Simulation summary

compound  theory  result
BaSnO₃/PbZr₀.₇₅Sn₀.₂₅O₃ heterojunction (substrate: BaSnO₃(001))  a dielectric-dependent hybrid+SOC  valence band offset (BaSnO₃ relative to PbZr₀.₇₅Sn₀.₂₅O₃) -1.18 eV; computed bandgap of BaSnO₃ 3.03 eV; computed bandgap of PbZr₀.₇₅Sn₀.₂₅O₃ 3.49 eV
KSbO₃/CaHf₀.₅Ti₀.₅O₃ heterojunction (substrate: LaGaO₃(001))  a dielectric-dependent hybrid+SOC  valence band offset (KSbO₃ relative to CaHf₀.₅Ti₀.₅O₃) -0.410 eV; computed bandgap of KSbO₃ 1.60 eV; computed bandgap of CaHf₀.₅Ti₀.₅O₃ 4.92 eV
KTaO₃/SrTiO₃ heterojunction (substrate: KTaO₃(001))  a dielectric-dependent hybrid+SOC  valence band offset (KTaO₃ relative to SrTiO₃) -0.402 eV; computed bandgap of KTaO₃ 3.77 eV; computed bandgap of SrTiO₃ 3.37 eV
PbHfO₃/PbZr₀.₇₅Hf₀.₂₅O₃ heterojunction (substrate: SrZr₀.₇₅Ti₀.₂₅O₃(001))  a dielectric-dependent hybrid+SOC  valence band offset (PbHfO₃ relative to PbZr₀.₇₅Hf₀.₂₅O₃) -0.0340 eV; computed bandgap of PbHfO₃ 3.50 eV; computed bandgap of PbZr₀.₇₅Hf₀.₂₅O₃ 3.44 eV